Computed values

Hf₃O₃N₂ [Cmcm] by DFT-r2SCAN -> average Bader charge of Hf 2.58 e, average Bader charge of O -1.39 e, average Bader charge of N -1.80 e
CsTbBeSe₃ [Cmcm] by r2SCAN+rVV10 shifted to the HSE06 gap -> n∞ 2.25, high-frequency dielectric constant ε∞ 5.07, refractive index n (λ = 589 nm) 2.37, optical birefringence (λ → ∞) 0.110, double refraction for 589 nm light 0.155, Abbe value 13